Computed values

compound, space group, system, method, remark, DOS near EF (about ±0.4 eV) [states/eV per atom]
CuCa2N2, I4/mmm, "neutral interstitial Ca (Ca_i), 25-atom cell", LDA, "doubtful: the average over energy may be far from the value at the Fermi level itself, and can even change the other way", 0.556